Computed values

Task: estimate the r2SCAN+rVV10 result for the (100) surface of Mg6TiO8 (Fm-3m).
Answer: surface energy 1.2 J/m2

Q: What does r²SCAN give for the (10-11) surface of ScAsO3 (R3m) (remark: may be polar)?
A: The surface energy is 1.7 J/m2.

Task: estimate the r²SCAN result for the (210) surface plane of Ni4ScAs2 (P42/mnm, No. 136) (NM calculation).
Answer: surface energy 1.6 J/m2

Q: What does r2SCAN+rVV10 give for the (100) surface plane of TiAu3Te4 (P-43m, No. 215)?
A: The surface energy is 0.5 J/m2.

Q: What does r²SCAN give for the (001) surface plane of TaNdCa2O6 (P21, No. 4)?
A: The surface energy is 1.2 J/m2.

Q: What does r²SCAN give for the (100) surface of MgSb2O4 (P42/mbc)?
A: The surface energy is 0.5 J/m2.

Q: What does r²SCAN give for the (10-14) surface plane of Nb3TaLi4O12 (R3, No. 146)?
A: The surface energy is 0.9 J/m2.

Q: What does r²SCAN give for the (211) surface plane of C15b Ni4MgCa?
A: The surface energy is 1.6 J/m2.

Task: estimate the r²SCAN result for the (010) surface of Ti3VC4 (Cmmm).
Answer: surface energy 1.6 J/m2

Task: estimate the r²SCAN result for the (11-20) surface plane of RuTa4 (R-3m, No. 166).
Answer: surface energy 2.7 J/m2

Task: estimate the r²SCAN result for the (301) surface of Cs2CdSnTe4 (I-42m).
Answer: surface energy 0.2 J/m2

Task: estimate the r2SCAN+rVV10 result for the (110) surface plane of Zn2Ag4Zr3 (Cccm, No. 66).
Answer: surface energy 1.9 J/m2